Compound & System & Theory & Remark & Energy relative to the polar form [meV per 10-atom cell] \\
\hline
single CuInP$_{2}$S$_{6}$-type layer of CuInP$_{2}$S$_{6}$ & at -1% biaxial strain, in a form with the mobile ion in the middle plane, moved towards the other metal, on the polar form's lattice & r2SCAN+rVV10 & not checked against measurements & 212.10 \\